{"formula": "NbO(N2H6)F5·H2O", "sg": "Pnma", "xc": "r2SCAN+rVV10", "electron effective mass [m_e]": 23.00}
{"formula": "Zn2GaCr3Te8 (zinc gallium chromium telluride)", "sg": "R-3m", "xc": "r2SCAN+rVV10", "electrons per atom (filled shells, Zn 3d)": 10, "band centre from the Fermi level (filled shells, Zn 3d) [eV]": -7.47, "electrons per atom (filled shells, Ga 4s)": 1.2, "band centre from the Fermi level (filled shells, Ga 4s) [eV]": -6.95, "electrons per atom (filled shells, Ga 4p)": 1.9, "electrons per atom (filled shells, Cr 3d)": 4.8}